First-principles data

alpha-calcium fluoride; PBE0@PBE; computed band gap: 10.29 eV [observed: band gap 12.0 eV (298 K)]
half-Heusler TiNiSn [F-43m]; LAK; computed band gap: 0.61 eV
hexagonal ScAuGe [P63mc], external pressure of 5 GPa; WC; computed band gap: 0.00 eV
tetragonal Ti3CN2 [I4/mmm]; rev-vdW-DF2; computed band gap: 0.00 eV
cubic KNa2Sb [Fm-3m]; LDA; computed band gap: 0.92 eV [observed: band gap 1.0 eV]
β-HGaO2; HSE06@PBE; computed band gap: 5.09 eV [observed: HGaO2 (α, Pnma): optical gap 5.27 eV (direct allowed transition, sol-gel dip-coated film on quartz, UV-VIS absorption)]
zinc-blende beryllium sulfide, external pressure of 3 GPa; GW (G₀W₀@PBE); computed band gap: 4.33 eV [observed: BeS (F-43m) at ambient pressure: band gap 5.5 eV]
tetragonal LuAg2 [I4/mmm]; PBEsol; computed band gap: 0.00 eV
rhombohedral GaBP2 [R3m], +3% (0001) biaxial strain; GW (G₀W₀@PBEsol); computed band gap: 1.35 eV
zinc-blende AlP [F-43m], at 4 GPa; PBEsol; computed band gap: 1.36 eV [observed: AlP (F-43m) at ambient pressure: band gap 2.45 eV (300 K)]
cubic ordered BeSe0.125S0.875 [F-43m]; LDA; computed band gap: 3.65 eV
TiWIrCu [P4mm]; PBEsol; computed band gap: 0.00 eV